formula & theory & remark & d(Ir)_min at the bottom of the step [Å] & net Bader charge at the bottom of the step [e] & absolute Hirshfeld spin moment at the foot of the step [μB] \\
\hline
a single Ir adatom at a B step (with a triangular microfacet), with Ag in every second site of its edge, of Ir(111) & r2SCAN+rVV10 & the adatom is metastable, as it's lower once it enters or rearranges the surface; the added element's arrangement is assumed & 2.46 & -0.10 & 0.23 \\